Computed values

Formula	Case	Functional	Remark	σ_ion (total, electron impact, 8 eV) [Å²]	σ_ion (total, electron impact, 10 eV) [Å²]	σ_ion (total, electron impact, 12 eV) [Å²]	σ_ion (total, electron impact, 15 eV) [Å²]	σ_ion (total, electron impact, 20 eV) [Å²]	σ_ion (total, electron impact, 30 eV) [Å²]
gaseous Ga(NEt2)3	name: tris(diethylamido)gallium	binary-encounter-Bethe (BEB) theory on G0W0 levels//ωB97X-D3(BJ)	not checked against measurements	0.0952	1.12	2.41	7.04	17.4	32.3
gaseous Ru(CO)(tBu-dad)	name: carbonyl(1,4-di-tert-butyl-1,4-diazabutadiene)ruthenium	binary-encounter-Bethe (BEB) theory on Hartree-Fock orbitals with an ωB97M-V threshold	not checked against measurements; a ground state's spin is unsure	0.637	1.51	2.65	5.48	12.9	24.5
gaseous TeMe(OtBu)	name: (tert-butoxo)(methyl)tellurium	binary-encounter-Bethe (BEB) theory on Hartree-Fock orbitals with an ωB97M-V threshold	not checked against measurements	0.0734	0.795	1.59	3.32	7.52	13.7
gaseous AlH(NMe3)	name: hydrido(trimethylamine)aluminium	binary-encounter-Bethe (BEB) theory on G0W0 levels//ωB97X-D3(BJ)	not checked against measurements	0.876	2.05	3.17	4.92	8.30	12.8